First-principles data

* Ir4Ni3Ga intermetallic [I4/mmm]: LDA computed band gap 0.0 eV
* Ag2TeBr6 [R-3]: rev-vdW-DF2 volumetric mass density 5.209 g/cc, average nearest-neighbor distance 2.768 angstrom, lattice constant a 7.042 angstrom, c 18.32 angstrom, average of the 3 shortest interatomic distances from the Ag site 2.809 angstrom
* CoLi7 intermetallic [Fm-3m]: PBEsol+DMFT (remark: not the ground state) maximum long-time d-shell magnetic moment in the paramagnetic phase 1.446 μ_B, largest instantaneous d-electron local moment 1.748 μ_B, QP mass enhancement 4.610
* BaAuP (barium gold phosphide) [P-6m2], +1% axial strain in the [0001] direction: r²SCAN density of states within about 0.2 eV of the Fermi energy 0.101 states/eV per atom, energy difference ΔE with respect to the unstrained lattice 0.537 meV/atom, uniaxial stress (tension positive) 0.805 GPa